{"compound": "non-crystalline In–Ga–Zn oxide with [In]:[Ga]:[Zn] = 2:2:1", "system": "O atom (bonded to 2 In and 1 Ga; to 3 In and 1 Ga without the defect; 3.89 Å from the defect) at interstitial H (charge +1; as a hydroxyl; nearest metals In at 2.5 Å, In at 2.7 Å, In at 2.7 Å, In at 2.7 Å and Zn at 2.7 Å)", "method": "HSE06 on r2SCAN geometries", "remark": "such values missed their lab check; a learned potential made the glass; includes a lasting rearrangement of the glass", "quadrupole coupling C_Q of ¹⁷O [MHz]": 4.58}
{"compound": "non-crystalline In–Ga–Zn oxide with [In]:[Ga]:[Zn] = 1:1:2", "system": "O atom (bonded to 2 Ga and 2 Zn; 2.89 Å from the defect) at interstitial H (charge -1; as H on metal; nearest metals Zn at 1.7 Å, In at 1.9 Å, Zn at 3.2 Å, Ga at 3.3 Å and Ga at 3.3 Å)", "method": "LAK on r2SCAN geometries", "remark": "such values missed their lab check; a learned potential made the glass; usually not the lowest form at this charge", "quadrupole coupling C_Q of ¹⁷O [MHz]": 3.13}
{"compound": "a-InZnO (In:Zn = 1:3)", "system": "O atom (bonded to 1 In and 3 Zn; 3.85 Å from the defect) at interstitial H (charge -1; as a hydroxyl; nearest metals Zn at 2.4 Å, Zn at 2.5 Å, Zn at 2.6 Å, Zn at 2.6 Å and Zn at 2.7 Å)", "method": "HSE06 on r2SCAN geometries", "remark": "such values missed their lab check; a learned potential made the glass; it may ionize in a larger cell; metals trap two of the electrons, and in HSE06 such forms are almost never as stable as charge +1", "quadrupole coupling C_Q of ¹⁷O [MHz]": -2.25}
{"compound": "a-InGaO (In:Ga = 2:1)", "system": "O atom (bonded to 3 In and 1 Ga; 3.94 Å from the defect) at an O vacancy holding one H (charge -1; as H on metal; the missing O was bonded to 2 In and 1 Ga; nearest metals In at 1.4 Å, In at 1.9 Å, Ga at 2.2 Å, In at 3.4 Å and In at 3.4 Å)", "method": "LAK on r2SCAN geometries", "remark": "such values missed their lab check; a learned potential made the glass; metals trap two of the electrons, and in HSE06 such forms are almost never as stable as charge +1", "quadrupole coupling C_Q of ¹⁷O [MHz]": -1.77}
{"compound": "non-crystalline In–Ga–Zn oxide with [In]:[Ga]:[Zn] = 1:1:4", "system": "O atom (bonded to 3 In and 1 Zn at 1.92 to 2.21 Å), non-defective cell, melt-quench realization 2", "method": "LAK on r2SCAN geometries", "remark": "such values missed their lab check; a learned potential made the glass", "quadrupole coupling C_Q of ¹⁷O [MHz]": 2.31}
{"compound": "amorphous Ga2O3", "system": "O atom (neighbours Ga at 1.84 Å (which has 4 O), Ga at 1.89 Å (5 O), Ga at 2.13 Å (5 O); 2.47 Å from the defect) at an O vacancy holding one H (charge -1; as H on metal; the missing O was bonded to 3 Ga; nearest metals Ga at 1.3 Å, Ga at 1.6 Å, Ga at 2.6 Å, Ga at 3.5 Å and Ga at 3.5 Å)", "method": "HSE06 on r2SCAN geometries", "remark": "such values missed their lab check; a learned potential made the glass; metals trap two of the electrons, and in HSE06 such forms are almost never as stable as charge +1", "quadrupole coupling C_Q of ¹⁷O [MHz]": -3.10, "field-gradient asymmetry η": 0.85}
{"compound": "a-InGaZnO4 (low density, 4.75 g/cc)", "system": "O atom (bonded to 2 In, 1 Ga and 1 Zn; 2.85 Å from the defect) at an O vacancy holding one H (charge -1; as H on metal; the missing O was bonded to 1 In, 1 Ga and 1 Zn; nearest metals Zn at 1.6 Å, Ga at 2.0 Å, In at 2.5 Å, Ga at 3.2 Å and Zn at 3.7 Å)", "method": "HSE06 on r2SCAN geometries", "remark": "such values missed their lab check; a learned potential made the glass; metals trap two of the electrons, and in HSE06 such forms are almost never as stable as charge +1", "quadrupole coupling C_Q of ¹⁷O [MHz]": 3.27}
{"compound": "a-GaZnO (Ga:Zn = 1:1)", "system": "O atom (bonded to 2 Ga and 2 Zn; to 2 Ga and 1 Zn without the defect; 2.82 Å from the defect) at an O vacancy (charge +2; the missing O was bonded to 1 Ga and 3 Zn; nearest metals Zn at 2.0 Å, Zn at 2.3 Å, Zn at 2.5 Å, Ga at 3.2 Å and Ga at 3.2 Å)", "method": "r²SCAN", "remark": "such values missed their lab check; a learned potential made the glass; includes a lasting rearrangement of the glass", "quadrupole coupling C_Q of ¹⁷O [MHz]": -3.66, "field-gradient asymmetry η": 0.85}
{"compound": "non-crystalline In–Ga–Zn oxide with [In]:[Ga]:[Zn] = 3:1:2", "system": "O atom (bonded to 2 In and 2 Zn; 3.04 Å from the defect) at an O vacancy (charge 0; the missing O was bonded to 3 In and 1 Zn; nearest metals Zn at 1.5 Å, In at 2.0 Å, In at 2.4 Å, In at 2.7 Å and In at 3.4 Å)", "method": "r²SCAN", "remark": "such values missed their lab check; a learned potential made the glass; includes a lasting rearrangement of the glass", "quadrupole coupling C_Q of ¹⁷O [MHz]": 2.96, "field-gradient asymmetry η": 0.64}
{"compound": "non-crystalline In–Ga–Zn oxide with [In]:[Ga]:[Zn] = 2:1:1", "system": "O atom (bonded to 1 In, 1 Ga and 1 Zn; 3.98 Å from the defect) at an O vacancy (charge +2; the missing O was bonded to 2 In and 2 Zn; nearest metals Zn at 1.8 Å, Zn at 2.1 Å, In at 2.3 Å, In at 2.7 Å and Ga at 3.3 Å)", "method": "LAK on r2SCAN geometries", "remark": "such values missed their lab check; a learned potential made the glass; includes a lasting rearrangement of the glass", "quadrupole coupling C_Q of ¹⁷O [MHz]": 3.87}
{"compound": "non-crystalline In–Ga–Zn oxide with [In]:[Ga]:[Zn] = 2:1:2", "system": "O atom (bonded to 2 In and 1 Zn at 1.88 to 2.17 Å), non-defective cell, melt-quench realization 1", "method": "r²SCAN", "remark": "such values missed their lab check; a learned potential made the glass", "quadrupole coupling C_Q of ¹⁷O [MHz]": 2.75, "field-gradient asymmetry η": 0.61}
{"compound": "a-InGaO (In:Ga = 1:5)", "system": "O atom (bonded to 1 In and 2 Ga at 1.84 to 2.09 Å), non-defective cell, melt-quench realization 1", "method": "r2SCAN with semicore states", "remark": "such values missed their lab check; a learned potential made the glass", "quadrupole coupling C_Q of ¹⁷O [MHz]": 5.11}
{"compound": "non-crystalline In–Ga–Zn oxide with [In]:[Ga]:[Zn] = 1:3:2", "system": "O atom (bonded to 2 In and 1 Ga; 2.66 Å from the defect) at an O vacancy holding two H (charge 0; as two H on metals; the missing O was bonded to 2 In, 1 Ga and 1 Zn; nearest metals In at 1.6 Å, Ga at 1.8 Å, Zn at 2.7 Å, In at 3.3 Å and Ga at 3.8 Å)", "method": "r²SCAN", "remark": "such values missed their lab check; a learned potential made the glass; the structure isn't a minimum in HSE06; includes a lasting rearrangement of the glass", "quadrupole coupling C_Q of ¹⁷O [MHz]": 5.13, "field-gradient asymmetry η": 0.36}
{"compound": "non-crystalline In–Ga–Zn oxide with [In]:[Ga]:[Zn] = 4:2:3", "system": "O atom (bonded to 1 In and 2 Ga at 1.82 to 2.39 Å), non-defective cell, melt-quench realization 4", "method": "HSE06 on r2SCAN geometries", "remark": "such values missed their lab check; a learned potential made the glass", "quadrupole coupling C_Q of ¹⁷O [MHz]": -4.82}
{"compound": "non-crystalline In–Ga–Zn oxide with [In]:[Ga]:[Zn] = 1:4:1", "system": "O atom (bonded to 2 Ga and 1 Zn; 3.84 Å from the defect) at interstitial H (charge -1; as H on metal; nearest metals Zn at 1.6 Å, Ga at 1.8 Å, Ga at 2.7 Å, Ga at 3.4 Å and Ga at 3.4 Å)", "method": "HSE06 on r2SCAN geometries", "remark": "such values missed their lab check; a learned potential made the glass; usually not the lowest form at this charge", "quadrupole coupling C_Q of ¹⁷O [MHz]": 5.39}
{"compound": "non-crystalline In–Ga–Zn oxide with [In]:[Ga]:[Zn] = 10:1:1", "system": "O atom (bonded to 3 In at 2.09 to 2.21 Å), non-defective cell, melt-quench realization 3", "method": "r2SCAN with semicore states", "remark": "such values missed their lab check; a learned potential made the glass", "quadrupole coupling C_Q of ¹⁷O [MHz]": -4.17}
{"compound": "non-crystalline In–Ga–Zn oxide with [In]:[Ga]:[Zn] = 5:1:3", "system": "O atom (bonded to 3 In; 3.15 Å from the defect) at interstitial H (charge +1; as a hydroxyl; nearest metals In at 2.6 Å, Zn at 2.6 Å, In at 2.6 Å, In at 2.6 Å and In at 2.7 Å)", "method": "HSE06 on r2SCAN geometries", "remark": "such values missed their lab check; a learned potential made the glass", "quadrupole coupling C_Q of ¹⁷O [MHz]": -2.98}
{"compound": "non-crystalline In–Ga–Zn oxide with [In]:[Ga]:[Zn] = 3:1:1", "system": "O atom (bonded to 2 In, 1 Ga and 1 Zn; 3.13 Å from the defect) at an O vacancy holding one H (charge +1; as H on metal; the missing O was bonded to 2 In and 1 Zn; nearest metals In at 1.8 Å, Zn at 1.9 Å, In at 2.1 Å, In at 3.3 Å and Zn at 3.4 Å)", "method": "LAK on r2SCAN geometries", "remark": "such values missed their lab check; a learned potential made the glass; includes a lasting rearrangement of the glass", "quadrupole coupling C_Q of ¹⁷O [MHz]": -2.30}
{"compound": "amorphous In-Zn oxide (In:Zn = 1:1)", "system": "O atom (of a hydroxyl; neighbours In at 2.27 Å (which has 6 O), In at 2.31 Å (5 O), In at 2.41 Å (5 O); H at 0.979 Å; 0.98 Å from the defect) at interstitial H (charge -1; as a hydroxyl; nearest metals In at 2.6 Å, In at 2.7 Å, In at 2.7 Å, Zn at 2.9 Å and Zn at 3.1 Å)", "method": "r²SCAN", "remark": "such values missed their lab check; a learned potential made the glass; metals trap two of the electrons, and in HSE06 such forms are almost never as stable as charge +1; includes a lasting rearrangement of the glass", "quadrupole coupling C_Q of ¹⁷O [MHz]": -5.46, "field-gradient asymmetry η": 0.48}
{"compound": "a-InGaO (In:Ga = 1:2)", "system": "O atom (bonded to 4 Ga; 3.54 Å from the defect) at interstitial H (charge -1; as a hydroxyl; nearest metals Ga at 2.4 Å, In at 2.5 Å, In at 2.8 Å, Ga at 2.9 Å and Ga at 3.0 Å)", "method": "r²SCAN", "remark": "such values missed their lab check; a learned potential made the glass; it may ionize in a larger cell; metals trap two of the electrons, and in HSE06 such forms are almost never as stable as charge +1", "quadrupole coupling C_Q of ¹⁷O [MHz]": 1.93, "field-gradient asymmetry η": 0.64}
{"compound": "amorphous In2O3", "system": "O atom (bonded to 3 In; 3.01 Å from the defect) at an O vacancy (charge +2; the missing O was bonded to 3 In; nearest metals In at 2.5 Å, In at 2.7 Å, In at 2.8 Å, In at 2.9 Å and In at 3.6 Å)", "method": "HSE06 on r2SCAN geometries", "remark": "such values missed their lab check; a learned potential made the glass", "quadrupole coupling C_Q of ¹⁷O [MHz]": 5.54}
{"compound": "non-crystalline In–Ga–Zn oxide with [In]:[Ga]:[Zn] = 1:2:1", "system": "O atom (bonded to 1 In, 2 Ga and 1 Zn; 3.45 Å from the defect) at an O vacancy holding one H (charge -1; as H on metal; the missing O was bonded to 1 Ga and 3 Zn; nearest metals Zn at 1.7 Å, Zn at 1.8 Å, Zn at 2.3 Å, Ga at 2.8 Å and In at 3.5 Å)", "method": "LAK on r2SCAN geometries", "remark": "such values missed their lab check; a learned potential made the glass; metals trap two of the electrons, and in HSE06 such forms are almost never as stable as charge +1; the sign means little, as η is near 1", "quadrupole coupling C_Q of ¹⁷O [MHz]": -1.32}
{"compound": "non-crystalline In–Ga–Zn oxide with [In]:[Ga]:[Zn] = 5:1:6", "system": "O atom (bonded to 2 In and 2 Zn; 3.52 Å from the defect) at an O vacancy (charge 0; the missing O was bonded to 1 In and 3 Zn; nearest metals In at 1.5 Å, Zn at 1.5 Å, Zn at 2.4 Å, Zn at 2.9 Å and In at 3.5 Å)", "method": "LAK on r2SCAN geometries", "remark": "such values missed their lab check; a learned potential made the glass; it may ionize in a larger cell", "quadrupole coupling C_Q of ¹⁷O [MHz]": 2.66}
{"compound": "amorphous Ga-Zn oxide (Ga:Zn = 1:2)", "system": "O atom (bonded to 3 Zn; to 4 Zn without the defect; 2.96 Å from the defect) at interstitial H (charge -1; as H on metal; nearest metals Zn at 1.6 Å, Zn at 1.6 Å, Zn at 2.6 Å, Zn at 2.8 Å and Zn at 3.5 Å)", "method": "r²SCAN", "remark": "such values missed their lab check; a learned potential made the glass; usually not the lowest form at this charge; includes a lasting rearrangement of the glass", "quadrupole coupling C_Q of ¹⁷O [MHz]": 4.51, "field-gradient asymmetry η": 0.19}